Calculated properties

Task: estimate the r²SCAN+rVV10//rev-vdW-DF2 result for the surface reaction CHCHCHCHCCH<sub>2</sub>C(ads) + O(ads) → CHCCHCHCCH<sub>2</sub>C(ads) + OH(ads) on Ir(100) (remark: not checked against measurements).
Answer: ΔE<sub>r</sub> (each adsorbed species calculated separately) -0.72 eV

Task: estimate the RPBE//rev-vdW-DF2 result for the bond-breaking step that turns adsorbed RuH(PF<sub>3</sub>)<sub>2</sub> into adsorbed Ru(PF<sub>3</sub>)<sub>2</sub> plus hydrogen adatom on Al/Ru-terminated RuAl(110) (remark: this method puts whole depositions too far uphill; a pose with a barely broken bond is lower).
Answer: ΔE<sub>r</sub> (each adsorbed species calculated separately) -0.36 eV

Q: What does RPBE//rev-vdW-DF2 give for the loss of one H atom from adsorbed Rh(CH<sub>2</sub>CHCHCH<sub>2</sub>) to the Rh(100) surface, leaving Rh(CH<sub>2</sub>CHCHCH)* and H* (remark: this method puts whole depositions too far uphill)?
A: The ΔE<sub>r</sub> (each adsorbed species calculated separately) is 0.14 eV.